Computed values

Within DFT (r2SCAN), Be substituting for Ti in amorphous Ti₄₂Si₈N₅₀ (mean over sites) (remark: not checked against measurements; a learned potential made the glass; only 1 site gave a value; sites were chosen for an easy hop of the host's atom) is found to have a Q − Q_self for the vacancy hop, with Ti as the self-diffusing atom (barrier difference less binding) of -1.04 eV.
Within PBEsol on r2SCAN geometries, Y substituting for Ti in amorphous Ti₄₂Si₈N₅₀ (mean over sites) (remark: not checked against measurements; a learned potential made the glass; some hops differ from the host atom's; other atoms move most in some hops; sites were chosen for an easy hop of the host's atom) is found to have a Q − Q_self for the vacancy hop, with Ti as the self-diffusing atom (barrier difference less binding) of -0.74 eV.